First-principles data

We ran ωB97M-V//ωB97X-D3(BJ) on the gas-phase dissociative ionization e⁻ + MnMe(CO) → Mn(CO) + CH3⁺ + 2 e⁻ (remark: not checked against measurements; a structure keeps a stray imaginary mode; a ligand is only loosely held, with no true bond) and found that its E_th (thermochemical, 0 K) is 11.66 eV. We ran ωB97M-V//ωB97X-D3(BJ) on the gas-phase dissociative electron attachment e⁻ + CHBrI2 → CHI2 + Br⁻ (remark: not checked against measurements) and found that its E_th (thermochemical, 0 K) is -0.78 eV. We ran B2GP-PLYP-D3(BJ)//ωB97X-D3(BJ) on the reaction IrCl(PF3)2(g) + e⁻ → Ir(PF3)2(g) + Cl⁻(g) (remark: not checked against measurements) and found that its E_th (thermochemical, 0 K) is 0.98 eV. When the F⁻ + RuH2⁺ (rearranged) ion-pair channel of gas-phase RuH2F under electron impact is calculated with PBE0-D3(BJ)//ωB97X-D3(BJ) (remark: not checked against measurements; a species has a lower, rearranged form), the E_th (thermochemical, 0 K) is 8.29 eV. When the gas-phase dissociative electron attachment e⁻ + TaHCl3 → TaHCl2 + Cl⁻ is calculated with B2GP-PLYP-D3(BJ)//ωB97X-D3(BJ) (remark: not checked against measurements), the E_th (thermochemical, 0 K) is 1.13 eV. When the gas-phase ion-pair formation e⁻ + Co(MeCp)H → CoH⁺ + MeCp⁻ + e⁻ is calculated with r²SCAN-D4//ωB97X-D3(BJ) (remark: not checked against measurements), the E_th (thermochemical, 0 K) is 9.87 eV. When the F-loss channel forming GaF(OH)⁻ in DEA to gaseous GaF2(OH) is calculated with r²SCAN-D4//ωB97X-D3(BJ) (remark: not checked against measurements), the E_th (thermochemical, 0 K) is 2.76 eV. We ran r²SCAN-D4//ωB97X-D3(BJ) on the gas-phase ion-pair formation e⁻ + Si(NEt2) → Si⁻ + NEt2⁺ (rearranged) + e⁻ (remark: not checked against measurements) and found that its E_th (thermochemical, 0 K) is 7.47 eV. When the polar dissociation of an isolated Re(O)H molecule to ReO⁺ and H⁻ by electron impact is calculated with ωB97M-V//ωB97X-D3(BJ) (remark: not checked against measurements; a ground state's spin is unsure), the E_th (thermochemical, 0 K) is 11.11 eV. When the gas-phase dissociative electron attachment e⁻ + GeH2(tBu) → GeH(tBu)⁻ + H is calculated with B2GP-PLYP-D3(BJ)//ωB97X-D3(BJ) (remark: not checked against measurements), the E_th (thermochemical, 0 K) is 1.45 eV. We ran PBE0-D3(BJ)//ωB97X-D3(BJ) on the gas-phase dissociative ionization e⁻ + GaClBr → GaBr⁺ + Cl + 2 e⁻ (remark: not checked against measurements) and found that its E_th (thermochemical, 0 K) is 11.68 eV. We ran r²SCAN-D4//ωB97X-D3(BJ) on the dissociative (e,2e) reaction of gas-phase PbO leading to O⁺ and atomic Pb (remark: not checked against measurements; an atom's spin-orbit lowering may be too small) and found that its E_th (thermochemical, 0 K) is 17.79 eV.